RbMgTlF$_4$ [I4mm, #107] by optB88-vdW → mean electron effective mass 0.65 electron masses
LaRhH$_6$ [R$\bar{3}$m, #166] by r2SCAN (remark: doubtful) → mean electron effective mass 0.58 electron masses